Computed values

## wurtzite indium(III) nitride (P6_3mc), interstitial Ru (Ru_i)
r²SCAN results
remark: the spin is unsure; a lower state may be missing
no. of unpaired e⁻ (charge +4): 2
no. of unpaired e⁻ (charge +3): 1
no. of unpaired e⁻ (charge +2): 0.0
local magnetic moment on the Ru atom in charge state +4, within its PAW sphere: 1.18 μ_B
local magnetic moment on the Ru atom in charge state +3, within its PAW sphere: 0.66 μ_B

## Si2CN4 (silicon carbodiimide nitride) (Aea2), Sb substitutional on Si (Sb_Si)
r²SCAN results
no. of unpaired e⁻ (charge +1): 0.0
no. of unpaired e⁻ (charge 0): 1
no. of unpaired e⁻ (charge -1): 0.0

## 2H-tungsten disulphide (P6_3/mmc), C substitutional on W (C_W)
r2SCAN+rVV10 results
remark: the spin is unsure
no. of unpaired e⁻ (charge 0): 0.0
no. of unpaired e⁻ (charge -1): 1
local magnetic moment on the C atom in charge state -1, within its PAW sphere: 0.01 μ_B

## HfZrO4 (HZO) (Cmmm), Au substitutional on Hf (Au_Hf)
r²SCAN results
remark: the spin is unsure
no. of unpaired e⁻ (charge +1): 0.0
no. of unpaired e⁻ (charge 0): 1
no. of unpaired e⁻ (charge -1): 0.0
no. of unpaired e⁻ (charge -2): 1
no. of unpaired e⁻ (charge -3): 0.0
local magnetic moment on the Au atom in charge state 0, within its PAW sphere: 0.39 μ_B

## CuAu-ordered GaAlAs2, B substitutional on As (B_As), an ordered alloy
r²SCAN results
no. of unpaired e⁻ (charge -1): 1
no. of unpaired e⁻ (charge -2): 0.0
local magnetic moment on the B atom in charge state -1, within its PAW sphere: 0.07 μ_B

## 2H-molybdenum ditelluride (P6_3/mmc), C substitutional on Te (C_Te)
r2SCAN+rVV10 results
no. of unpaired e⁻ (charge 0): 0.0
no. of unpaired e⁻ (charge -1): 1
local magnetic moment on the C atom in charge state -1, within its PAW sphere: 0.12 μ_B

## 3R-MoS2 (R3m), In on Mo's site
r2SCAN+rVV10 results
remark: the spin is unsure
no. of unpaired e⁻ (charge -2): 1
no. of unpaired e⁻ (charge -3): 0.0
local magnetic moment on the In atom in charge state -2, within its PAW sphere: 0.02 μ_B

## monoclinic HfO2 (P21/c), Nb on Hf's site
r²SCAN results
remark: the spin is unsure
no. of unpaired e⁻ (charge +1): 0.0
no. of unpaired e⁻ (charge 0): 1
no. of unpaired e⁻ (charge -1): 2
no. of unpaired e⁻ (charge -2): 1
local magnetic moment on the Nb atom in charge state 0, within its PAW sphere: 0.75 μ_B
local magnetic moment on the Nb atom in charge state -1, within its PAW sphere: 1.40 μ_B

## ScAl7N8 (Cm), Zn substitutional on Al (Zn_Al), an ordered alloy, on the 2a site with 4 N neighbours at a mean 1.91 Å
r²SCAN results
no. of unpaired e⁻ (charge 0): 1
no. of unpaired e⁻ (charge -1): 0.0

## A-type lanthana, Cr substitutional on La (Cr_La)
r²SCAN results
no. of unpaired e⁻ (charge -3): 4
local magnetic moment on the Cr atom in charge state +2, within its PAW sphere: 0.91 μ_B
local magnetic moment on the Cr atom in charge state +1, within its PAW sphere: 1.77 μ_B
local magnetic moment on the Cr atom in charge state 0, within its PAW sphere: 2.54 μ_B
local magnetic moment on the Cr atom in charge state -1, within its PAW sphere: 3.21 μ_B
local magnetic moment on the Cr atom in charge state -2, within its PAW sphere: 3.65 μ_B

## sapphire (aluminum oxide), interstitial Ti (Ti_i)
r²SCAN results
remark: the spin is unsure; a lower state may be missing; the guest may have taken a host atom's site
no. of unpaired e⁻ (charge +4): 0.0
no. of unpaired e⁻ (charge +3): 1
local magnetic moment on the Ti atom in charge state +3, within its PAW sphere: 0.89 μ_B

## hexagonal boron nitride, interstitial Ag (Ag_i)
r2SCAN+rVV10 results
remark: the spin is unsure; a lower state may be missing
no. of unpaired e⁻ (charge +1): 0.0
no. of unpaired e⁻ (charge 0): 1
no. of unpaired e⁻ (charge -1): 0.0
local magnetic moment on the Ag atom in charge state 0, within its PAW sphere: 0.30 μ_B

## ZB indium(III) arsenide, Ir substitutional on In (Ir_In)
r2SCAN+rVV10 results
remark: the spin is unsure
no. of unpaired e⁻ (charge +2): 0.0
no. of unpaired e⁻ (charge +1): 1
local magnetic moment on the Ir atom in charge state +1, within its PAW sphere: 0.37 μ_B

## zinc-blende GeSi, Pd substitutional on Si (Pd_Si)
r²SCAN results
remark: the spin is unsure
no. of unpaired e⁻ (charge 0): 0.0
no. of unpaired e⁻ (charge -1): 1
local magnetic moment on the Pd atom in charge state -1, within its PAW sphere: 0.21 μ_B

## monoclinic gallium(III) oxide, Bi substitutional on Ga (Bi_Ga), on the 4i site with 6 O neighbours at a mean 2.00 Å
r²SCAN results
no. of unpaired e⁻ (charge +2): 0.0
no. of unpaired e⁻ (charge +1): 1
no. of unpaired e⁻ (charge 0): 0.0
local magnetic moment on the Bi atom in charge state +1, within its PAW sphere: 0.15 μ_B

## ZrO2 (zirconium dioxide) (P4_2/nmc), interstitial Pt (Pt_i)
r²SCAN results
remark: the spin is unsure; a lower state may be missing
no. of unpaired e⁻ (charge +5): 1
no. of unpaired e⁻ (charge +4): 0.0
no. of unpaired e⁻ (charge +2): 0.0
no. of unpaired e⁻ (charge 0): 0.0
local magnetic moment on the Pt atom in charge state +5, within its PAW sphere: 0.00 μ_B